{"formula": "cubic zinc thioaluminate (ZnAl₂S₄)", "sg": "Fd-3m", "xc": "DD-RSH-CAM with spin-orbit coupling", "calculated Eg [eV]": 3.9, "observed": "band gap = 3.42 eV (spinel)"}
{"formula": "Rh2FeSi", "sg": "I4/mmm", "xc": "r2SCAN meta-GGA", "density [g/cm3]": 9.32, "formation energy ΔEcp relative to the most competing phases [meV per atom]": 46, "cohesive energy Ec [eV per atom]": 5.61, "total DOS at the Fermi energy [per eV per atom]": 0.27}
{"formula": "orthorhombic ZrPd₃Si₃", "sg": "Cmcm", "xc": "r2SCAN meta-GGA", "density [g/cm3]": 7.78, "formation energy ΔEcp relative to the most competing phases [meV per atom]": 6, "cohesive energy Ec [eV per atom]": 5.30, "total DOS at the Fermi energy [per eV per atom]": 0.25}
{"formula": "Pt2C2O2Cl3", "sg": "Cm", "case": "compare: mixture", "xc": "DFT (PBE)", "DFT-PBE atomic volume [Å^3/atom]": 25.38, "GGA-PBE formation energy E_form [eV per atom]": -0.568}
{"formula": "cubic Mg₂IrAu", "sg": "Fm-3m", "xc": "r2SCAN meta-GGA", "net magnetization [μB per atom]": 0.0}
{"formula": "Heusler AgAuZn₂", "xc": "r2SCAN meta-GGA", "density [g/cm3]": 11.66, "formation energy ΔEcp relative to the most competing phases [meV per atom]": -5, "cohesive energy Ec [eV per atom]": 2.47, "total DOS at the Fermi energy [per eV per atom]": 0.23}
{"formula": "KF3", "sg": "Im-3", "xc": "DFT (PBE)", "density [g/cm3]": 1.81, "formation energy ΔEcp relative to the most competing phases [meV per atom]": 240, "cohesive energy Ec [eV per atom]": 2.34, "total DOS at the Fermi energy [per eV per atom]": 0.95}
{"formula": "monoclinic ordered NbI₃.₅Cl₀.₅", "sg": "Cc", "xc": "the learned potential PET-MAD, at its own relaxed structure and not DFT's", "equilibrium volume predicted by a machine-learned interatomic potential [Å^3/atom]": 39.82, "MLIP formation energy (MLIP-relaxed structures) [eV per atom]": -0.648, "MLIP energy above competing phases (MLIP-relaxed structures) [meV per atom]": 62}
{"formula": "hexagonal Rh₅Sn₃", "sg": "P6₃/mcm", "xc": "DFT (PBE)", "net magnetization [μB per atom]": 0.0}
{"formula": "ThCo3Cu2", "sg": "R3m", "xc": "r2SCAN meta-GGA", "density [g/cm3]": 10.11, "formation energy ΔEcp relative to the most competing phases [meV per atom]": 76, "cohesive energy Ec [eV per atom]": 4.68, "total DOS at the Fermi energy [per eV per atom]": 0.60}
{"formula": "orthorhombic Ca₃HgN", "sg": "Cmcm", "xc": "r2SCAN meta-GGA", "density [g/cm3]": 4.67, "formation energy ΔEcp relative to the most competing phases [meV per atom]": 77, "cohesive energy Ec [eV per atom]": 3.01, "total DOS at the Fermi energy [per eV per atom]": 0.45}
{"formula": "monoclinic Sc₃CNF₂", "sg": "P2₁/m", "case": "compare: mixture", "xc": "DFT-LDA", "V0 (LDA) [Å^3/atom]": 12.00, "LDA formation energy [eV per atom]": -2.514}
{"formula": "monoclinic sodium yttrium bromide (Na₃YBr₆)", "sg": "P2₁/c", "xc": "r2SCAN+rVV10", "net magnetization [μB per atom]": 0.0}
{"formula": "triclinic Hg₃TeI₂", "sg": "P1", "xc": "rev-vdW-DF2", "V/N [Å^3/atom]": 36}
{"formula": "Li4AgFeCl8", "sg": "C2/m", "case": "element: Fe", "xc": "PBEsol+U+V", "average Hubbard interaction ⟨U⟩ by the linear-response (LR) method [eV]": 5.53, "linear-response inter-site V averaged over the ligands [eV]": 0.31, "d character of the VBM (PBEsol+U+V) [%]": 10}
{"formula": "monoclinic BaLuScO₄", "sg": "C2/m", "xc": "r2SCAN meta-GGA", "V/N [Å^3/atom]": 14}
{"formula": "tetragonal calcium sulphate (CaSO₄)", "sg": "I4₁/amd", "xc": "r2SCAN meta-GGA", "r2SCAN electronic dielectric constant": 2.63, "observed": "CaSO4 (anhydrite, Cmcm): electronic permittivity = 2.5 (polycrystal, optical frequencies)"}
{"formula": "hexagonal TiVSb", "sg": "P6₃/mmc", "case": "non-spin-polarized", "xc": "r2SCAN meta-GGA", "density [g/cm3]": 7.23, "cohesive energy Ec [eV per atom]": 4.11, "total DOS at the Fermi energy [per eV per atom]": 1.878}
{"formula": "Sr3CoFeO7", "sg": "I4mm", "case": "share: 15", "xc": "HSE06 with 15% exact exchange", "energy gap Eg from HSE06 with a mixing parameter of 15% [eV]": 0.00}
{"formula": "Fe3P", "sg": "I-4", "xc": "r2SCAN meta-GGA", "density [g/cm3]": 7.25, "formation energy ΔEcp relative to the most competing phases [meV per atom]": -25, "cohesive energy Ec [eV per atom]": 4.61, "total DOS at the Fermi energy [per eV per atom]": 0.48, "observed": "density = 7.132 g/cm³ (X-ray)"}
{"formula": "Ti6InPb", "sg": "Fm-3m", "xc": "r2SCAN meta-GGA", "density [g/cm3]": 6.68, "cohesive energy Ec [eV per atom]": 4.32, "total DOS at the Fermi energy [per eV per atom]": 0.58}
{"formula": "Cr2PtAu", "sg": "P4/mmm", "xc": "DFT (PBE)", "V/N [Å^3/atom]": 15}
{"formula": "monoclinic yttrium diselenide (YSe₂)", "sg": "P2₁/c", "xc": "r2SCAN meta-GGA", "enthalpy of formation [eV per atom]": -1.8}
{"formula": "monoclinic Na₄Be₇P₆", "sg": "C2", "xc": "DFT (PBE)", "density [g/cm3]": 2.19, "formation energy ΔEcp relative to the most competing phases [meV per atom]": 60, "cohesive energy Ec [eV per atom]": 3.38}